First-principles data

With HSE06 hybrid DFT, we obtain for Lu2ZnPtO6 (C2/m) an average nearest-neighbor distance at the 5-coordinate Lu site of 2.233 angstrom.
Calculations on Ba2Lu2O5 (C2/m) with r2SCAN meta-GGA yield an average nearest-neighbor distance at the 5-coordinate Lu site of 2.181 angstrom.